AlB2InP4 in Pmm2 by RPA@r2SCAN → E_form -0.20 eV atom⁻¹